{"formula": "HfN2OZr", "sg": "I4mm", "case": "negative charge carriers (e⁻)", "xc": "r2SCAN+SOC", "Seebeck coefficient at 300 K (doping 1e+18 per cm³) [μV/K]": -501, "Seebeck coefficient at 300 K (doping 1e+19 per cm³) [μV/K]": -304, "Seebeck coefficient at 300 K (doping 1e+20 per cm³) [μV/K]": -116, "Seebeck coefficient at 300 K (doping 1e+21 per cm³) [μV/K]": -15}
{"formula": "Sr(H2PO2)2 (strontium phosphinate)", "sg": "C2/c", "case": "hole-type charge carriers", "xc": "HSE06+SOC", "Seebeck coefficient at 300 K (doping 1e+18 per cm³) [μV/K]": 689, "Seebeck coefficient at 300 K (doping 1e+19 per cm³) [μV/K]": 491, "Seebeck coefficient at 300 K (doping 1e+20 per cm³) [μV/K]": 297, "Seebeck coefficient at 300 K (doping 1e+21 per cm³) [μV/K]": 130}
{"formula": "CaSe4SnSr2", "sg": "P2/m", "case": "negative charge carriers (e⁻)", "xc": "r2SCAN+SOC", "Seebeck coefficient at 300 K (doping 1e+18 per cm³) [μV/K]": -496, "Seebeck coefficient at 300 K (doping 1e+19 per cm³) [μV/K]": -305, "Seebeck coefficient at 300 K (doping 1e+20 per cm³) [μV/K]": -149, "Seebeck coefficient at 300 K (doping 1e+21 per cm³) [μV/K]": -41}
{"formula": "Dion–Jacobson Ba2CsNb3O10", "case": "negative charge carriers (e⁻)", "xc": "r2SCAN+SOC", "Seebeck coefficient at 300 K (doping 1e+18 per cm³) [μV/K]": -432, "Seebeck coefficient at 300 K (doping 1e+19 per cm³) [μV/K]": -234, "Seebeck coefficient at 300 K (doping 1e+20 per cm³) [μV/K]": -57}
{"formula": "β-lead monoxide", "sg": "Pbcm", "case": "hole-type charge carriers", "xc": "HSE06+SOC", "Seebeck coefficient at 300 K (doping 1e+18 per cm³) [μV/K]": 736, "Seebeck coefficient at 300 K (doping 1e+19 per cm³) [μV/K]": 538, "Seebeck coefficient at 300 K (doping 1e+20 per cm³) [μV/K]": 339, "Seebeck coefficient at 300 K (doping 1e+21 per cm³) [μV/K]": 146}
{"formula": "Be2S3Zn", "sg": "Fdd2", "case": "hole-type charge carriers", "xc": "r2SCAN+SOC", "Seebeck coefficient at 300 K (doping 1e+18 per cm³) [μV/K]": 563, "Seebeck coefficient at 300 K (doping 1e+19 per cm³) [μV/K]": 368, "Seebeck coefficient at 300 K (doping 1e+20 per cm³) [μV/K]": 194, "Seebeck coefficient at 300 K (doping 1e+21 per cm³) [μV/K]": 67}
{"formula": "Ag2MgSSe3Si", "sg": "Cm", "case": "negative charge carriers (e⁻)", "xc": "HSE06+SOC", "Seebeck coefficient at 300 K (doping 1e+18 per cm³) [μV/K]": -285, "Seebeck coefficient at 300 K (doping 1e+19 per cm³) [μV/K]": -115, "Seebeck coefficient at 300 K (doping 1e+20 per cm³) [μV/K]": -30}
{"formula": "V2WO8", "sg": "Cm", "case": "electrons", "xc": "HSE06+SOC", "Seebeck coefficient at 300 K (doping 1e+18 per cm³) [μV/K]": -623, "Seebeck coefficient at 300 K (doping 1e+19 per cm³) [μV/K]": -426, "Seebeck coefficient at 300 K (doping 1e+20 per cm³) [μV/K]": -234, "Seebeck coefficient at 300 K (doping 1e+21 per cm³) [μV/K]": -75}
{"formula": "K2PdF6 (potassium hexafluoropalladate(IV))", "sg": "P-3m1", "case": "negative charge carriers (e⁻)", "xc": "r2SCAN+SOC", "Seebeck coefficient at 300 K (doping 1e+18 per cm³) [μV/K]": -793, "Seebeck coefficient at 300 K (doping 1e+19 per cm³) [μV/K]": -594, "Seebeck coefficient at 300 K (doping 1e+20 per cm³) [μV/K]": -396, "Seebeck coefficient at 300 K (doping 1e+21 per cm³) [μV/K]": -197}
{"formula": "La2O4Sr", "sg": "Fd-3m", "case": "hole-type charge carriers", "xc": "HSE06+SOC", "Seebeck coefficient at 300 K (doping 1e+18 per cm³) [μV/K]": 773, "Seebeck coefficient at 300 K (doping 1e+19 per cm³) [μV/K]": 575, "Seebeck coefficient at 300 K (doping 1e+20 per cm³) [μV/K]": 378, "Seebeck coefficient at 300 K (doping 1e+21 per cm³) [μV/K]": 192}
{"formula": "ordered PtSe0.25S0.75", "sg": "P-4m2", "case": "hole-type charge carriers", "xc": "HSE06+SOC", "Seebeck coefficient at 300 K (doping 1e+18 per cm³) [μV/K]": 473, "Seebeck coefficient at 300 K (doping 1e+19 per cm³) [μV/K]": 282, "Seebeck coefficient at 300 K (doping 1e+20 per cm³) [μV/K]": 144, "Seebeck coefficient at 300 K (doping 1e+21 per cm³) [μV/K]": 93}
{"formula": "InS (indium(II) sulfide)", "sg": "I4/mmm", "case": "negative charge carriers (e⁻)", "xc": "HSE06+SOC", "Seebeck coefficient at 300 K (doping 1e+18 per cm³) [μV/K]": -467, "Seebeck coefficient at 300 K (doping 1e+19 per cm³) [μV/K]": -273, "Seebeck coefficient at 300 K (doping 1e+20 per cm³) [μV/K]": -107, "Seebeck coefficient at 300 K (doping 1e+21 per cm³) [μV/K]": -26}